Calculated properties

## tetragonal GaAlTa8Ge2 in P422, no. 89, biaxial ε_∥ = -2.4%, (001) plane
HISS+SOC results
D(E) averaged from about 0.4 eV below to about 0.4 eV above E_F: 0.388 states/eV per atom
strain energy E_s: 28.30 meV atom⁻¹
average in-plane stress (σ_xx + σ_yy)/2 (tensile > 0): -10.93 GPa

## rhombohedral CoLuH6 in R-3m, no. 166, biaxial ε_∥ = +2.25%, (0001) plane
GGA-PBEsol results
mean atomic volume: 6.9 Å³/atom

## trigonal AlAsSiSe in P3m1, no. 156, +2% strain along [11-20], no Poisson relaxation
HISS+SOC results
calculated band-gap energy: 1.80 eV

## GeC in Iba2
r²SCAN results
mean atomic volume: 11.6 Å³/atom

## tetragonal PdMoZrHf in P4mm, no. 99
SevenNet-0 (machine-learned potential) results
remark: doubtful: it relaxed to a cell whose proportions differ from the given one's by over 8%
G_H: 22.56 GPa
Young's modulus (Voigt–Reuss–Hill average): 64.73 GPa
c11: 199.4 GPa
c12: 148.4 GPa
c13: 151.7 GPa
c33: 187.4 GPa

## NbV2Au3 in P4/mmm, on the lattice of NbV2Rh3
GGA-PBEsol results
out-of-plane (c-axis) ρλ product: 15.36 10⁻¹⁶ Ω m²

## tetragonal SnCdNa2S4 in I-4, no. 82
MACE-MPA-0 (machine-learned potential) results
mean atomic volume: 27.7 Å³/atom

## tetragonal Al5P4As in I-4m2, no. 119
GFN1-xTB (tight binding) results
c44: 47.21 GPa
ν (Hill average): 0.277
estimated Vickers hardness (empirical correlation): 5.459 GPa
polycrystalline longitudinal sound velocity: 6.743 km/s
transverse wave speed c_T in a polycrystalline solid: 3.743 km/s
Debye temperature from elastic constants: 446.5 K